Computed values

Task: estimate the rev-vdW-DF2 result for cubic ZrV4W in F-43m, cubic (remark: doubtful: the average over energy may be far from the value at the Fermi level itself, and can even change the other way).
Answer: density of states within about 0.2 eV of the Fermi level 1.457 states/eV per atom

Task: estimate the rev-vdW-DF2 result for triclinic Ga4AlAs4N in P1, triclinic (remark: doubtful: it includes the strain energy of another functional's geometry).
Answer: energy of mixing from Ga4AlN5 and Ga4AlAs5 in the I-4 structure 81.35 meV/atom

Q: What does HSE06 hybrid DFT give for wurtzite-derived Zn3MoN4 (-1% biaxial strain parallel to (001))?
A: The calculated band gap is 3.27 eV.

Task: estimate the PET-MAD-S 1.6 (machine-learned potential) result for GeSi2 in I41/amd.
Answer: volume 21.0 Å³ per atom